Formula & System & Theory & Remark & Reaction energy per H of filling the vacancy from H2 gas (negative if favourable) (charge +2 when empty and +1 when filled, Fermi level at the conduction band minimum) [eV] \\
\hline
V_O+H complex in a-InYO with In:Y = 5:1 & averaged over sites & HSE06 (relaxed in HSE06) & a learned potential made the glass; not checked against measurements & -0.14 \\